Calculated properties

crystal & symmetry & functional & remark & E$_{f}$ [eV atom⁻¹] \\
\hline
Cs$_{2}$TeBr$_{4}$I$_{2}$ & I4/mmm & PET-OMAD-S+D3(BJ) (machine-learned potential) & - & -1.32 \\
InPdTi$_{6}$ & Pm$\bar{3}$ & r²SCAN+SOC & - & -0.26 \\
CoIrMoW & Pmmm & DFT (LDA) & - & -0.17 \\
Y6Al2N & Fm-3m & DFT (r2SCAN) & - & -0.66 \\
Ir$_{3}$Mg & Imm2 & hybrid DFT (HSE06) & - & -0.29 \\
CuRuTa$_{2}$ & Cmmm & DFT (PBEsol) & - & -0.08 \\
Lu2AsTe & R3m & hybrid DFT (HSE06) & doubtful: it includes the strain energy of another functional's geometry & -1.54 \\
Hg$_{3}$GeO$_{4}$ & P1 & optPBE-vdW & - & -0.83 \\
B$_{5}$N$_{4}$As & Imm2 & RPA@r²SCAN & - & -0.57 \\
TiHf$_{2}$SeS$_{5}$ & P1 & rVV10 & - & -1.53 \\
YAgSeTe & R-3m & DFT (r2SCAN) & - & -1.25 \\
RuSr$_{4}$N$_{4}$ & C2/c & MS0 & doubtful: it includes the strain energy of another functional's geometry & -0.45 \\
CuGeNS & P6$_{3}$mc & BEEF-vdW & - & 0.64 \\
BaHSBr & P6$_{3}$mc & WC & - & -1.62 \\
Ga$_{3}$Cu$_{2}$Sc & P6/mmm & MS-B86bl & - & -0.35 \\
Ga4Se3STe2 & Cm & DFT (PBEsol) & - & -0.50 \\
rubidium hexafluorotantalate(V) & Fm$\bar{3}$m & DFT (r2SCAN) & - & -3.50 \\
Al$_{2}$In$_{2}$PSb$_{3}$ & P3m1 & rMS-RPBEl & - & -0.16 \\
Cu$_{4}$NbLi & F$\bar{4}$3m & DFT (r2SCAN) & - & 0.14 \\
ordered In$_{0.75}$Ga$_{0.25}$Bi & I$\bar{4}$2m & SOGGA11 & - & 0.15 \\
InAgMg$_{2}$Se$_{4}$ & I$\bar{4}$2m & MS-B86bl & - & -0.82 \\
In$_{2}$PtMg$_{6}$ & P$\bar{6}$2m & vdW-DF-cx & - & -0.31 \\
GaNi$_{2}$Pd & P4/mmm & LAK & doubtful: it includes the strain energy of another functional's geometry & -0.21 \\
InAuMg & F$\bar{4}$3m & DFT (LDA) & - & -0.44 \\
RhMo$_{2}$V$_{3}$ & P4/mmm & DFT (PBEsol) & - & -0.20 \\
Pd$_{2}$ZrSr & P4/mmm & rev-vdW-DF2 & - & -0.58 \\
La$_{2}$O$_{2}$ClBr & P4mm & SOGGA & - & -3.15 \\
BaCsSb & P4/nmm & DFT (LDA) & doubtful: it includes the strain energy of another functional's geometry & -0.76 \\
W2TiS5Te & Cm & HSE06+D3(BJ) & doubtful: it includes the strain energy of another functional's geometry & -0.95 \\
AlPd$_{3}$ & I4/mmm & DFT (r2SCAN) & - & -0.62 \\
InZnAgSe$_{3}$ & Cm & PET-OMat-S (machine-learned potential) & - & -0.51 \\
ordered HgTe$_{0.25}$Se$_{0.75}$ & P$\bar{4}$3m & PBEsol+D3(BJ) & - & -0.11 \\